First-principles data

compound & symmetry & case & method & remark & result \\
\hline
Sc$_{2}$AgTiN$_{4}$ & P$\bar{6}$m2, #187 & neutral Vac$_{Ti}$ defect, 32-atom cell, from the pure elements & WC & doubtful: it includes the strain energy of another functional's geometry & energy of formation 7.9 eV \\
orthorhombic GeSe & - & sheet, 1 layer & DFT (PBE) & doubtful & average electron effective mass 0.19 m_0 \\
CdZn$_{5}$TeS$_{2}$Se$_{3}$ & Cm, #8 & - & DFT-LDA & - & formation energy from the elements -0.6 eV/atom \\
L10 NiZn & - & - & DFT-LDA & - & electronic density of states near the Fermi level (within about 0.2 eV) 0.312 states/eV per atom; average Fermi velocity 7.103 10⁵ m/s \\
In2GaAsP2 & Cc & Sn substituting for In (next to 1 As and 3 P), 25% Sn & r2SCAN meta-GGA & - & calculated widest gap in the density of states around E$_{F}$ 0.497 eV; calculated energy gap between occupied and unoccupied states 0.000 eV \\
(100)-oriented CuBiOTe surface & P4/nmm, #129 & 8.0 Å film & DFT (PBEsol) & - & EA 3.7 eV \\
(100)-oriented Co$_{3}$Al$_{8}$ surface & C2/m, #12 & 8.0 Å film & DFT-LDA & - & vacuum work function 4.1 eV \\
Co4HfZrSi4 & C2/m & (010) surface, 3.7 Å film & DFT (PBE) & - & electronic density of states near the Fermi level (within about 0.2 eV) 0.899 states/eV per atom \\